HSE06 gives substitutional calcium on the gallium site (Ca_Ga) in wurtzite gallium(III) nitride [#186] (charge 0, spin 1/2, about Cs symmetry, nucleus: Ga with 4 N at 1.93 to 1.95 Å, 3.38 Å from the atom with the most spin) a CQ(⁶⁹Ga) of -3.85 MHz, an asymmetry parameter η of 0.32, a Voronoi spin population of the atom of -0.002 electrons, a site-projected net spin of s character (PAW sphere) of -0.001 electrons and a Np↑ − Np↓ in the atom's PAW sphere of -0.001 electrons.